Calculated properties

r2SCAN shifted to the HSE06 gap run on LiAgHfCl6 (#163) finished: refractive index at long wavelengths = 1.88, electronic permittivity = 3.54, refractive index at 589 nm = 1.93, birefringence at long wavelengths = 0.005, birefringence at 589 nm = 0.009, Abbe number = 28
DFT (r2SCAN) run on Re3Fe2 (#213) finished: elastic constant (C11) = 375 GPa, elastic constant (C12) = 245 GPa, elastic constant (C44) = 69.1 GPa
DFT (r2SCAN) run on Pb2Te2O7 (#8) finished: volume = 17.2 Å³ per atom
r2SCAN+U run on Mn3OF8 (#9) finished: bulk modulus = 40 GPa